Calculated properties

Compound	Space group	Theory	Volume per atom [Å³/atom]
La2Mo2Te5	Pmma	r2SCAN+rVV10	28.2